Calculated properties

When a surface O atom (bonded to Hf, and to Mo of the adsorbate; accepting an H bond from O; level with the adsorbate-free surface's top heavy atom) beside reacted MoOCl4 (split into Cl3MoO (on O) and Cl (on Hf)) on amorphous HfO2 with 6.7 OH groups/nm² (surface concentration Γ = 0.84 nm⁻²) is calculated with r2SCAN+rVV10 (remark: one small patch, and a learned potential made the glass; other products may be lower), the bond length O-Hf is 2.15 Å, the bond length O-Mo (to the adsorbate) is 1.83 Å and the hydrogen-bond length from H to its acceptor (accepted from O) is 1.49 Å.